1. rhombohedral Ge4As2S (R-3m): r²SCAN+rVV10 ρ 5.69 g/cm³, E_compound − E_competing phases 189 meV per atom, cohesive energy 3.57 eV per atom, D(EF) 0.16 per eV per atom
2. LaAgRuO4 (Pmc21): r2SCAN (remark: the magnetic order is undecided) magnetic moment per atom 0.29 μB per atom
3. tetragonal In3Al5As8 (P-4), light: lamp, lifetime: 1, gap: HSE06, bands: semilocal: HSE06, with r²SCAN's spin-orbit correction calculated bandgap of the PV cell absorber 1.77 eV
4. Ti7Ru10Si3 (R-3m), no spin: r2SCAN ΔEf -0.90 eV per atom
5. MgBeC (P4/nmm): r2SCAN ρ 2.77 g/cm³, E_compound − E_competing phases 185 meV per atom, cohesive energy 4.33 eV per atom
6. hexagonal Ba3RhAs3 (P63): r2SCAN ρ 4.87 g/cm³, E_compound − E_competing phases 247 meV per atom, cohesive energy 3.84 eV per atom, D(EF) 0.94 per eV per atom
7. Heusler Ni2VGa, (111) surface, spin-restricted: r2SCAN WF 4.83 eV
8. monoclinic Ti2Ge2O5 (P21): r²SCAN+U (remark: the magnetic order is undecided) magnetic moment per atom 0.03 μB per atom